PET-MAD-S 1.6 (machine-learned potential) predicts that Ta3VC4 [Pm-3m] has a bulk modulus B of 254 GPa.
PET-OMAD-S+D3(BJ) (machine-learned potential) gives LiZnPO4 [I-4] a bulk modulus B of 69 GPa.
PBEsol gives SnZnS2 [C2] a bulk modulus B of 50 GPa.
PBEsol predicts that CsRb3Te2 [P-4m2] has a bulk modulus B of 12 GPa.